Simulation summary

[PBEsol (partly with r2SCAN force constants) + T-matrix and Boltzmann transport] 4H-silicon carbide, substitutional Ta impurity at the Si site (Ta_Si), 1×10²⁰ cm⁻³ defects of charge +1 on quasi-cubic Si sites of the 4H lattice, ignoring scattering by free carriers (remark: the same calculation in r2SCAN missed its lab check on dopants that give free carriers; from a small supercell, whose images affect the defect strongly): average mass-only phonon-defect scattering rate at 2 THz = 4.0 ns⁻¹, average mass-only phonon-defect scattering rate at 3 THz = 52 ns⁻¹, average mass-only phonon-defect scattering rate at 4 THz = 670 ns⁻¹, average mass-only phonon-defect scattering rate at 6 THz = 110 ns⁻¹, average mass-only phonon-defect scattering rate at 8 THz = 59 ns⁻¹, average mass-only phonon-defect scattering rate at 12 THz = 68 ns⁻¹